DFT-PBEsol gives FeInMo in I4mm a crystallographic density Dx of 9.679 g/cm3, a mean nearest-neighbour (NN) spacing of 2.570 Å, a lattice parameter a of 2.954 Å, a unit-cell parameter c of 10.48 Å and a mean distance d_avg of the 13 nearest atoms from the In site of 2.917 Å.
DFT-PBEsol gives CdPb2Se2Te in Imm2 a lattice parameter a of 4.258 Å, a b of 6.210 Å, a unit-cell parameter c of 12.77 Å, a crystallographic density Dx of 7.992 g/cm3 and a mean nearest-neighbour (NN) spacing of 2.911 Å.
r2SCAN+rVV10 gives Si₃Sn in R3m a calculated band gap of 0.32 eV.
DFT-PBEsol gives CdTe₂Zn in P4̄m2 a mh* (harmonic average over directions) of 0.161 mₑ.
DFT-r2SCAN predicts that Al₃N₄Y in Pm3̄m has an electron effective mass of 0.33 mₑ.
DFT-r2SCAN gives Al₂W in P6₂22 (on the lattice of WSi2) a mean nearest-neighbour (NN) spacing of 2.568 Å and a mean distance d_avg of the 10 nearest atoms from the Al site of 2.614 Å.
DFT-PBE predicts that GeHfO₈Ti₂ in Cm has an average volume per atom of 12.2 Å³/atom.
DFT (LDA) gives AuLaSb₂ in P4/nmm (remark: doubtful: it includes the strain energy of another functional's geometry) a ΔEf of -0.82 eV atom⁻¹.
SevenNet-0 (machine-learned potential) gives Al₃AsN₂ in P3m1 a bulk elastic modulus of 121 GPa.
PBE+D3(BJ) gives Ge₅SiSn₂ in P3m1 (+2.4% shear strain between [0001] and [11-20]) a DOS within ~0.2 eV of EF of 0.107 states/eV per atom.
HSE06@PBE predicts that GaInO₃ in R3c has a calculated band gap of 2.94 eV. In the lab, GaInO3 (β-Ga2O3 type, C2/m) shows a band gap of 3.3 eV (approximate).
rVV10 gives NbS₂Se₂W in P6̄m2 a DOS within ~0.2 eV of EF of 0.487 states/eV per atom.